First-principles data

compound; space group; system; functional; remark; result
reactant complex of the gas-phase abstraction Rh(EtCp)(CO)2 + H → Rh(cyclo[C(CHCH3)CHCHCHCH])(CO)2 + H2; -; doublet; r2SCAN-D4//ωB97X-D3(BJ); not checked against measurements; relative enthalpy at 298 K (vs. separated reactants) -115.7 kJ/mol
breaking of the Ti-O bond in a cluster model of TiO₂, TiF₃-OTi(OH)₃, on reaction with HF in the aqueous phase; -; 3 further explicit waters, etchant at 1 mol/L, a path on which the metal first binds the new group; ωB97M-V/SMD//B3LYP-D4; "this method missed its lab check; includes the metal's uptake of water; the metal may hold too few waters; forms with a further bridge, which can be much lower, were left out"; "electronic energy of the entrance-channel complex relative to the separated-reactant asymptote -103.1 kJ/mol; electronic energy of TS1 (Ti–F bond formation and H transfer) relative to the separated reactants -80.1 kJ/mol; electronic energy of the 1st intermediate (target bond intact, non-water ligand added to the metal) minus the sum of the electronic energies of the isolated reactants -152.2 kJ/mol; electronic energy change from the isolated reactants to transition state 2 (hydrogen transfer) -92.1 kJ/mol; electronic energy of the second reaction intermediate referenced to the free reactants (before bond cleavage, metal bearing a new non-water ligand) -135.8 kJ/mol; ΔE(TS3, Ti–O cleavage) relative to isolated reactants -96.6 kJ/mol"
gaseous GaCl2(dmae); -; name: dichloro(2-dimethylaminoethoxo)gallium; G0W0@ωB97X-D3(BJ)//ωB97X-D3(BJ); -; binding energy of occupied level 1 counted down from the HOMO, degenerate levels counted once 10.1 eV
polar orthorhombic (Pca21) Hf₀.₅Zr₀.₅O₂ with Gd on 12.5% of the cation sites and compensating vacancies on 3.12% of the O sites; -; (111) film at 0% biaxial strain, one quasi-random Hf14Zr14Gd4O62 cell, lowest unconstrained path found for polarization reversal in 32 formula units; LDA; not checked against measurements; switching barrier Eb 56.5 meV per formula unit
β-Si₃N₄(0001) functionalized with NH₂ at 6.0/nm² and NH at 6.0/nm²; -; "band of the twist of NH2 bonded to Hf and Si (mixed with the rock of NH2 bonded to Hf and Si; Si-N stretch of NH2 bonded to Si; the 2nd highest in wavenumber of 3 such; one mode per cell) at the reacting site after the step N-H* + HfBr4 → N-HfBr3* + HBr, 1.5 nm² cell"; rev-vdW-DF2; "not checked against measurements; the product may have lower forms"; integrated IR absorption intensity per cell, polarised along the surface normal 8.5 km/mol
the aqueous cleavage of the Si-N bond of Si(NH2)3-N(SiH3)2 (a cluster model of silicon nitride) by HF with H3PO4; -; 3 further explicit waters, etchant at 1 mol/L, its parts already together, associative path; B3LYP-D4/C-PCM; "this method missed its lab check; probably overstates the barrier, as another protonated group would leave first; rough, as its top isn't a saddle; ωB97M-V's Si-N barriers are far below those from measured etch rates"; Gibbs free energy at 25 °C of the upper point relative to the lower point (points taken from the ωB97M-V barrier) 93.5 kJ/mol
rutile germania; #136; germanium-site tantalum (TaGe), in its lowest form at each charge; HSE06; not checked against measurements; defect relaxation volume for q = 0 8.2 Å^3
the gas-phase protolysis ReCl5 + (CH3)3CNH2 → Re((CH3)3CNH)Cl4 + HCl; -; -; r2SCAN-D4//ωB97X-D3(BJ) (ωB97X-V for some structures); "the same calculation in ωB97M-V missed its lab check on activation energies; strong spin-orbit coupling is left out"; 298 K activation enthalpy for the triplet channel measured from the separated-reactant asymptote -11.4 kJ/mol